When Pd at the Ga position (Pd_Ga) in gallium(III) arsenide (M_tot = 2 μ_B at q = -1, M_tot = 1 μ_B at q = -2) is calculated with DD-r2SCAN (remark: the spin is unsure; such barriers missed their lab check, and real ones can be far lower), the Marcus barrier for electron capture in charge state -1 is 0.01 eV and the hole capture barrier from Marcus theory (initial charge state -2) is 1.67 eV.

We ran HSE06 hybrid DFT on C on Si's site next to interstitial N in diamond cubic Si in Fd-3m (net spin 0 μB at charge +1 and 1 μB at charge 0) (remark: other motions may carry the capture; the carrier changes its orbital on the way; such barriers missed their lab check, and real ones can be far lower) and found that its Marcus barrier for electron capture in charge state +1 is 0.30 eV.

When C on Si's site next to F on C's site in 4H-SiC in P63mc (on the hexagonal site of Si and the quasi-cubic site of C, net spin 1 μB at charge +2 and 0 μB at charge +1) is calculated with HISS (remark: may be a broken-symmetry spin state; one vibration describes it poorly; such barriers missed their lab check, and real ones can be far lower), the hole capture barrier from Marcus theory (initial charge state +1) is 0.88 eV.

When interstitial O in beta-Ga2O3 in C2/m (net spin 0 μB at charge 0 and 1 μB at charge -1, in a metastable form at charge 0) is calculated with DD-r2SCAN (remark: a lower electronic state was found; one charge is never the lowest (negative U); one vibration describes it poorly; from an extrapolated curve; such barriers missed their lab check, and real ones can be far lower), the Marcus barrier for electron capture in charge state 0 is 0.42 eV.